According to PBE0, Ba on Hf's site next to interstitial Li in monoclinic HfO2 [P21/c] (remark: the host may rearrange around Ba_Hf–Li_i(+1)) has a metastable (+/0) CTL above the VBM of 1.82 eV.
According to r²SCAN, the H_i-H_i associate in monoclinic ZrO2 has a metastable (−/2−) CTL above the VBM of 2.66 eV.
At the HSE06 level, the Va_O-Ta_Hf associate in monoclinic HfZrO4 (hafnium zirconium oxide) [Pc] (chemically ordered alloy) (remark: some electrons of Ta_Hf–v_O(-5) may be the host's own; Ta_Hf–v_O(-5) may not be converged) shows a metastable (4−/5−) CTL above the VBM of 5.48 eV and a metastable (4−/5−) CTL below the CBM of 0.10 eV.